First-principles data

Compound  System  Theory  Remark  Quadrupole coupling C_Q of ¹⁷O [MHz]  Field-gradient asymmetry η
amorphous In-Zn-O with In:Zn = 1:5  O atom (bonded to 1 In and 3 Zn; 3.32 Å from the defect) at an O vacancy (charge 0; the missing O was bonded to 4 Zn; nearest metals Zn at 1.5 Å, Zn at 1.8 Å, Zn at 2.0 Å, Zn at 2.4 Å and Zn at 3.2 Å)  r2SCAN meta-GGA  such values missed their lab check; a learned potential made the glass  -2.23  0.41